Simulation summary

cristobalite-like germanium diselenide [I-42d], Li at an interstitial site by r2SCAN+rVV10 -> distance from the Li atom to its nearest neighbour, Se (charge +1) 2.56 Å